{"formula": "HfTaSi4", "sg": "F222", "xc": "PET-OMat-S (machine-learned potential)", "atomic volume [Å³/atom]": 15.4}